With rVV10, we obtain for trigonal HfSn<sub>3</sub>S<sub>4</sub>Se<sub>4</sub> [No. 156] a wavenumber of the lowest-lying optical phonon at the Brillouin zone centre (negative if imaginary) of 46.67 cm⁻¹.

With GGA-PBEsol, we obtain for monoclinic YLu<sub>3</sub>O<sub>8</sub> [No. 8] a wavenumber of the lowest-lying optical phonon at the Brillouin zone centre (negative if imaginary) of 97.24 cm⁻¹.

Calculations on tetragonal Al<sub>2</sub>Se<sub>2</sub>Te [No. 109] (-4.5% uniaxial strain along [100]) with GGA-PBEsol yield a wavenumber of the lowest-lying optical phonon at the Brillouin zone centre (negative if imaginary) of 46.65 cm⁻¹, an average electronic part of the relative permittivity of 6.488 and a n<sub>avg</sub> (long-wavelength limit, mean over directions) of 2.547.

Calculations on monoclinic Pd<sub>5</sub>PtAg<sub>2</sub> [No. 10] with PET-OMat-S (machine-learned potential) yield a wavenumber of the lowest-lying optical phonon at the Brillouin zone centre (negative if imaginary) of 59.56 cm⁻¹.